First-principles data

| Crystal | Functional | Remark | Result |
|---|---|---|---|
| H-transfer step from adsorbed PH3 to the Ru(0001) surface, PH3* → PH2* + H* | rev-vdW-DF2 | this method missed its lab check; the saddle is mainly another motion than the bond's breaking | activation barrier from the adsorbed reactant 0.06 eV; energy of the transition state relative to the gas-phase reactant -1.58 eV |
| elementary step *HfNI → *HfN + *I over Hf/N-terminated HfN(100) | rev-vdW-DF2 | this method missed its lab check; the program warned about an electronic state; the saddle has no imaginary mode on a rigid slab; the saddle is mainly another motion than the bond's breaking | activation barrier from the adsorbed reactant 0.46 eV |
| H-transfer step from adsorbed CH3CH2OH to the Mo(110) surface, CH3CH2OH* → CH3CH2O* + H* | RPBE//rev-vdW-DF2 | - | activation barrier from the adsorbed reactant 0.29 eV; energy of the transition state relative to the gas-phase reactant 0.15 eV |
| H-transfer step from adsorbed CH3C(CH3)OH to the Ir(111) surface, CH3C(CH3)OH* → CH3C(CH2)OH* + H* | rev-vdW-DF2 | this method missed its lab check | activation barrier from the adsorbed reactant 0.46 eV |
| Al(CH3)3* → Al(CH3)2* + CH3* on Al-terminated Al3Ta(110) | r²SCAN+rVV10//rev-vdW-DF2 | the same calculation in rev-vdW-DF2 missed its lab check; the saddle is mainly another motion than the bond's breaking | activation barrier from the adsorbed reactant 0.38 eV; energy of the transition state relative to the gas-phase reactant -1.01 eV |
| cyclo[C(CF3)CHC(CF3)OSiHO]* + * → cyclo[C(CF3)CHC(CF3)OSiO]* + H* over Rh(111) | optB88-vdW//rev-vdW-DF2 | the same calculation in rev-vdW-DF2 missed its lab check | activation barrier from the adsorbed reactant 0.42 eV |
| cyclo[CH(SiCl)CHCHCHCH]* ⟶ (Cp)* + SiCl* on Mo3Si(110) with Si termination | r²SCAN+rVV10//rev-vdW-DF2 | the same calculation in rev-vdW-DF2 missed its lab check; the barrier may be far too high, as the path may not begin at the reactant's lowest pose | activation barrier from the adsorbed reactant 0.81 eV |
| surface reaction Ti(NH2)Br3_ads → Ti(NH2)Br2_ads + Br_ads on TiN(100), N/Ti termination | optB88-vdW//rev-vdW-DF2 | the same calculation in rev-vdW-DF2 missed its lab check | activation barrier from the adsorbed reactant 0.90 eV |
| H-transfer step from adsorbed AlHBr2 to the W(110) surface, AlHBr2* → AlBr2* + H* | optB88-vdW//rev-vdW-DF2 | the same calculation in rev-vdW-DF2 missed its lab check | activation barrier from the adsorbed reactant 0.23 eV; energy of the transition state relative to the gas-phase reactant -2.67 eV |
| surface reaction C2H2_ads → CHC_ads + H_ads on CoAl(110), Al/Co termination | optB88-vdW//rev-vdW-DF2 | the same calculation in rev-vdW-DF2 missed its lab check | activation barrier from the adsorbed reactant 1.21 eV; energy of the transition state relative to the gas-phase reactant -1.70 eV |
| the reaction CH3C(O)CHC(O)O* → CH3C(O)CHCO* + O* on Cu(111) | optB88-vdW//rev-vdW-DF2 | the same calculation in rev-vdW-DF2 missed its lab check | activation barrier from the adsorbed reactant 1.13 eV |
| decomposition of adsorbed C2H5 to adsorbed CH3 and adsorbed CH2 on Al/Sc-terminated Al3Sc(111) | r²SCAN+rVV10//rev-vdW-DF2 | the same calculation in rev-vdW-DF2 missed its lab check | activation barrier from the adsorbed reactant 1.92 eV |
| reaction Ti(N(CH3)2)Cl2* → Ti(N(CH3)2)Cl* + Cl* on Si-terminated C54-TiSi2(111) | RPBE//rev-vdW-DF2 | - | activation barrier from the adsorbed reactant 0.39 eV |
| the reaction (EtCp)* → cyclo[C(CHCH3)CHCHCHCH]* + H* on Si-terminated CoSi2(111) | r²SCAN+rVV10//rev-vdW-DF2 | the same calculation in rev-vdW-DF2 missed its lab check; the barrier may be too low, as DFT didn't follow the whole path | activation barrier from the adsorbed reactant 0.94 eV |
| dissociation of adsorbed SiCl into adsorbed Cl and Si on Si-terminated tetragonal MoSi2(112) | rev-vdW-DF2 | this method missed its lab check; the surface itself rearranges; the saddle has no imaginary mode on a rigid slab; the saddle is mainly another motion than the bond's breaking | activation barrier from the adsorbed reactant 0.30 eV |
| splitting of surface-bound MoOBr4 into surface-bound MoOBr3 and one bromine adatom on the (001) face of beta-Mo2N terminated by molybdenum and nitrogen | optB88-vdW//rev-vdW-DF2 | the same calculation in rev-vdW-DF2 missed its lab check | activation barrier from the adsorbed reactant 0.01 eV; energy of the transition state relative to the gas-phase reactant -6.46 eV |